Computed values

| Compound | Symmetry | Case | Theory | Density of states within about 0.4 eV of the Fermi level [states/eV per atom] | Energy relative to the unstrained cell [meV/atom] | Mean in-plane stress, positive in tension [GPa] |
|---|---|---|---|---|---|---|
| Zn4Ni2ScY5 | C2/m | (001) plane strained biaxially by +1% | HSE12s | 0.550 | 1.542 | 1.249 |